{"formula": "CH3CH2OH(ad) → CH3CH2O(ad) + H(ad) on Cp/Ru(0001) (Cp precoverage 1.9 × 10¹⁴ cm⁻²)", "case": "cell cross-section 1.59 nm^2", "xc": "harmonic transition-state theory on rev-vdW-DF2", "remark": "this method missed its lab check on clean surfaces' barriers; any barrier to entering the layer is left out", "log₁₀ of the reaction probability per gas-surface collision at 300 °C, without blocking by the layer": -0.9}
{"formula": "the reaction NH3* → NH2* + H* on Mo(110) precovered with 8.9 Cl per nm²", "case": "1.12 nm² cell", "xc": "harmonic transition-state theory on r²SCAN+rVV10//rev-vdW-DF2", "remark": "the same calculation in rev-vdW-DF2 missed its lab check on clean surfaces' barriers; the barrier may be too high, as the path starts above the reactants' lowest state", "log₁₀ of the reaction probability per gas-surface collision at 300 °C, without blocking by the layer": -10.0}
{"formula": "surface reaction CO2_ads → CO_ads + O_ads on Rh(211) with 15.0 × 10¹⁴ cm⁻² of preadsorbed O", "case": "cell cross-section 1.07 nm^2", "xc": "harmonic transition-state theory on optB88-vdW//rev-vdW-DF2", "remark": "the same calculation in rev-vdW-DF2 missed its lab check on clean surfaces' barriers; the barrier may be too high, as the path starts above the reactants' lowest state; the layer rearranges into a higher form than its reference, and a lower one may exist; the search may have missed a lower arrangement of the layer", "log₁₀ of the reaction probability per gas-surface collision at 300 °C, without blocking by the layer": -24.0}
{"formula": "reaction N2H4* → 2 NH2* on Ir(111) precovered with 1.2 (MeCp) per nm²", "case": "cell cross-section 1.61 nm^2", "xc": "harmonic transition-state theory on rev-vdW-DF2", "remark": "this method missed its lab check on clean surfaces' barriers; any barrier to entering the layer is left out", "log₁₀ of the reaction probability per gas-surface collision at 300 °C, without blocking by the layer": 0.0}